Simulation summary

Calculations on the reaction Ir(C2H4)2(Cp)* → Ir(C2H4)2* + (Cp)* on Ir(211) with rev-vdW-DF2 (remark: it probably has a faster way to split; DFT didn't follow the whole path) yield an Ir–C distance in the transition state, breaking bond of 2.19 angstrom, a ν‡ (magnitude of the imaginary frequency, fixed slab) of 108 cm⁻¹, a transition-state net Bader charge of the adsorbate of -0.21 e and a ZPE correction to Ea,fwd of -0.08 eV. With rev-vdW-DF2, we obtain for the reaction Ir(C2H4)(Cp)* → Ir(Cp)* + C2H4* on Si-terminated IrSi(011) (axes b < a < c) an Ir–C distance in the transition state, breaking bond of 2.65 angstrom, a ν‡ (magnitude of the imaginary frequency, fixed slab) of 172 cm⁻¹, a transition-state net Bader charge of the adsorbate of -0.46 e and a ZPE correction to Ea,fwd of -0.05 eV. With rev-vdW-DF2, we obtain for scission of surface-bound Ir(CH₂CHCH₂)(CO)₃ into surface-bound Ir(CH₂CHCH₂)(CO)₂ and CO on the Al/Ir termination of IrAl(110) an Ir–C distance in the transition state, breaking bond of 2.60 angstrom, a ν‡ (magnitude of the imaginary frequency, fixed slab) of 9 cm⁻¹, a transition-state net Bader charge of the adsorbate of -1.14 e and a ZPE correction to Ea,fwd of -0.05 eV.